crystal & symmetry & system & measured & theory & calculated bandgap energy [eV] \\
\hline
triclinic beryllium zinc cadmium oxide (Be10ZnCdO12) & P1 & - & - & PBE+D3(BJ) & 3.31 \\
rhombohedral magnesium nickel oxide (MgNiO2) & R-3m & (11-20) surface plane, t_film = 6.0 Å & - & LDA & 0.00 \\
gallium phosphide (GaP) & - & (110) surface plane, t_film = 11.7 Å & bulk GaP (zincblende, F-43m): band gap 2.25 eV (300 K) & PBE & 1.21 \\
(11-20) rhombohedral ZrHf2CN surface & R3m & t_film = 8.1 Å & - & PBEsol & 0.00 \\
orthorhombic hafnium titanium niobium germanide (HfTiNb2Ge8) & C222 & - & - & PBEsol & 0.00 \\
(11-20) hexagonal Fe-Co compound FeCo3 surface & P-6m2 & t_film = 7.4 Å & - & r2SCAN & 0.00 \\
trigonal copper indium aluminum oxide (Cu2InAlO4) & P-3m1 & (11-20) surface plane, t_film = 6.1 Å & - & PBE+D3 & 0.41 \\
Cu6AlBi & P-6m2 & - & - & PBEsol & 0.00 \\